Simulation summary

crystal  case  functional  remark  area share of the (11-20) faces [%]  area share of the (0001) faces [%]  area share of the (01-12) faces [%]  area share of the (10-10) faces [%]
Wulff shape of α (corundum, R-3c) Al2O3  with water at a chemical potential of -1.0 eV from a free molecule's energy at 0 K, built from the faces (0001), (01-12), (10-10), (11-20)  r2SCAN+rVV10  not checked against measurements  4.0  6  73  17